First-principles data

At the r2SCAN meta-GGA level, La2Pd5Au5 (Pmmm) shows a lightness in the CIE L*a*b* color space of 82, a CIELAB a* of 0.00, a CIELAB b* of 2 and a chroma (C*_ab) of 2. According to r2SCAN meta-GGA, IrZnIn (Pmmm) has a lightness in the CIE L*a*b* color space of 71, a CIELAB a* of 7, a CIELAB b* of 17 and a chroma (C*_ab) of 18. At the r2SCAN meta-GGA level, NbNiRu2 (P4/mmm) shows a lightness in the CIE L*a*b* color space of 85, a CIELAB a* of 0.00, a CIELAB b* of -1 and a chroma (C*_ab) of 1. At the r2SCAN meta-GGA level, V2NiGa (Immm) shows a lightness in the CIE L*a*b* color space of 77, a CIELAB a* of 0.00, a CIELAB b* of -1 and a chroma (C*_ab) of 1. According to r2SCAN+rVV10, Ag4GaTe5 (I4/m) has a lightness in the CIE L*a*b* color space of 68, a CIELAB a* of -1, a CIELAB b* of -2 and a chroma (C*_ab) of 2. According to r2SCAN meta-GGA, Zr2Ir4Zn3 (C2/m) has a lightness in the CIE L*a*b* color space of 78, a CIELAB a* of 0.00, a CIELAB b* of 3 and a chroma (C*_ab) of 3. At the r2SCAN meta-GGA level, Fe2Zn (I41/amd) shows a lightness in the CIE L*a*b* color space of 83, a CIELAB a* of 0.00, a CIELAB b* of 6 and a chroma (C*_ab) of 6. According to r2SCAN meta-GGA, TaVMo2 (P4/mmm) has a lightness in the CIE L*a*b* color space of 80, a CIELAB a* of -1, a CIELAB b* of 0.00 and a chroma (C*_ab) of 1. At the r2SCAN meta-GGA level, BaNi2Si2 (I4/mmm) shows a lightness in the CIE L*a*b* color space of 74, a CIELAB a* of 9, a CIELAB b* of 13 and a chroma (C*_ab) of 16. At the r2SCAN+rVV10 level, BiScS2 (P2/c) shows a lightness in the CIE L*a*b* color space of 68, a CIELAB a* of -4, a CIELAB b* of 7 and a chroma (C*_ab) of 8. At the r2SCAN meta-GGA level, Mg3ZrRh4 (P4/mmm) shows a lightness in the CIE L*a*b* color space of 79, a CIELAB a* of 0.00, a CIELAB b* of 4 and a chroma (C*_ab) of 4. According to r2SCAN meta-GGA, YScAgZn (F-43m) has a lightness in the CIE L*a*b* color space of 70, a CIELAB a* of 6, a CIELAB b* of 13 and a chroma (C*_ab) of 14. At the r2SCAN meta-GGA level, Ca3Ag2In (Cmmm) shows a lightness in the CIE L*a*b* color space of 78, a CIELAB a* of 12, a CIELAB b* of 10 and a chroma (C*_ab) of 16. At the r2SCAN meta-GGA level, Ca2Pd3P3 (Immm) shows a lightness in the CIE L*a*b* color space of 68, a CIELAB a* of 5, a CIELAB b* of -1 and a chroma (C*_ab) of 5. At the r2SCAN meta-GGA level, CoB (Cmcm) shows a lightness in the CIE L*a*b* color space of 78, a CIELAB a* of -2, a CIELAB b* of 4 and a chroma (C*_ab) of 4. According to r2SCAN+rVV10, Sr3Sc2ZrAs6 (C2/m) has a lightness in the CIE L*a*b* color space of 66, a CIELAB a* of -2, a CIELAB b* of 8 and a chroma (C*_ab) of 8. At the r2SCAN meta-GGA level, YNi2Al (Pmmn) shows a lightness in the CIE L*a*b* color space of 81, a CIELAB a* of 2, a CIELAB b* of 6 and a chroma (C*_ab) of 6. According to r2SCAN meta-GGA, MgCuSn (F-43m) has a lightness in the CIE L*a*b* color space of 55, a CIELAB a* of 22, a CIELAB b* of -31 and a chroma (C*_ab) of 38. At the r2SCAN meta-GGA level, Rh3PtGa (C2/c) shows a lightness in the CIE L*a*b* color space of 87, a CIELAB a* of 0.00, a CIELAB b* of 4 and a chroma (C*_ab) of 4. At the r2SCAN meta-GGA level, SrMg2Pd2 (I4/mmm) shows a lightness in the CIE L*a*b* color space of 86, a CIELAB a* of 0.00, a CIELAB b* of 11 and a chroma (C*_ab) of 11. At the r2SCAN meta-GGA level, Mg2NiIr3Si4 (P-4m2) shows a lightness in the CIE L*a*b* color space of 81, a CIELAB a* of -2, a CIELAB b* of 0.00 and a chroma (C*_ab) of 2. According to r2SCAN+rVV10, La6P2Te3Se (C2/m) has a lightness in the CIE L*a*b* color space of 52, a CIELAB a* of -9, a CIELAB b* of -9 and a chroma (C*_ab) of 13. According to r2SCAN meta-GGA, CaCrRuP2 (I-4m2) has a lightness in the CIE L*a*b* color space of 72, a CIELAB a* of 2, a CIELAB b* of 2 and a chroma (C*_ab) of 3. At the r2SCAN meta-GGA level, PdAuSn2 (P-3m1) shows a lightness in the CIE L*a*b* color space of 89, a CIELAB a* of -3, a CIELAB b* of 6 and a chroma (C*_ab) of 6. At the r2SCAN meta-GGA level, Zr10AlSnSb4 (I422) shows a lightness in the CIE L*a*b* color space of 73, a CIELAB a* of 2, a CIELAB b* of 4 and a chroma (C*_ab) of 5. According to r2SCAN meta-GGA, La2Ru2Cu (Immm) has a lightness in the CIE L*a*b* color space of 79, a CIELAB a* of 0.00, a CIELAB b* of -2 and a chroma (C*_ab) of 2. At the r2SCAN meta-GGA level, Sr2IrZn3Ga4 (P-4m2) shows a lightness in the CIE L*a*b* color space of 81, a CIELAB a* of 5, a CIELAB b* of 9 and a chroma (C*_ab) of 10. At the r2SCAN meta-GGA level, ScMgZnAl (F-43m) shows a lightness in the CIE L*a*b* color space of 76, a CIELAB a* of -1, a CIELAB b* of -6 and a chroma (C*_ab) of 6. According to r2SCAN meta-GGA, Cu2ZrTe2Se (C2/m) has a lightness in the CIE L*a*b* color space of 68, a CIELAB a* of -2, a CIELAB b* of -1 and a chroma (C*_ab) of 2. According to r2SCAN meta-GGA, V4Mn3Co (Pmmm) has a lightness in the CIE L*a*b* color space of 77, a CIELAB a* of 0.00, a CIELAB b* of -1 and a chroma (C*_ab) of 1. According to r2SCAN meta-GGA, SrYNi2As2 (P-3m1) has a lightness in the CIE L*a*b* color space of 72, a CIELAB a* of -6, a CIELAB b* of 19 and a chroma (C*_ab) of 20. According to r2SCAN meta-GGA, VRhPt (Cmcm) has a lightness in the CIE L*a*b* color space of 85, a CIELAB a* of -2, a CIELAB b* of 1 and a chroma (C*_ab) of 2.